Simulation summary

Task: estimate the HSE06 result for rocksaline MoMgN2 (uniaxially strained by -2% along [0001]).
Answer: theoretical energy band gap 1.1 eV

Task: estimate the GAM result for ordered In0.5Al0.25Ga0.25As0.5Sb0.5 (Pm, No. 6).
Answer: lowest optical-branch frequency at the BZ center (negative for an imaginary mode) 45.01 cm-1

Q: What does PBEsol give for NiHfSrAs2 (I-4m2, No. 119)?
A: The V/N is 21 Å³/atom.

Task: estimate the HSE06+D3(BJ) result for MoOBr4 (P1, No. 1).
Answer: highest Γ-point phonon frequency of the simulation cell 1018 cm-1

Q: What does PBEsol give for Ca3Zn (P-6m2) (remark: without LO-TO splitting)?
A: The highest-frequency Γ mode without LO–TO splitting is 168 cm-1.

Q: What does SevenNet-l3i5 (machine-learned potential) give for BaLaSc2O6 (Fm-3m)?
A: The longitudinal sound velocity v_l (polycrystalline) is 6.429 km/s, the polycrystalline shear wave velocity is 3.312 km/s and the θ_D from the mean sound velocity is 455.7 K.

Task: estimate the DD-RSH-CAM result for Al5GaN6 (P3m1, No. 156) (uniaxially strained by -1% along [0001]).
Answer: theoretical energy band gap 5.0 eV

Q: What does DD-PBE0 give for Al2BP3 (P3m1, No. 156) ((0001) biaxial strain, ε = -1.5%)?
A: The theoretical energy band gap is 1.4 eV.

Task: estimate the PET-MAD-S 1.6 (machine-learned potential) result for Zr6Si2P (P-62m, No. 189).
Answer: enthalpy of formation -0.9 eV per atom

Q: What does PBEsol give for CuKCl2 (I-42d, No. 122)?
A: The lowest optical-branch frequency at the BZ center (negative for an imaginary mode) is 50.37 cm-1, the mean high-frequency relative permittivity is 3.475 and the mean long-wavelength refractive index is 1.864.

Q: What does PBEsol give for TiAg3 (P63/mmc)?
A: The magnetic moment per atom is 0.2 μ_B/atom.

Q: What does HSE06 give for Hf2In2O7 (C2/m, No. 12)?
A: The V/N is 15 Å³/atom.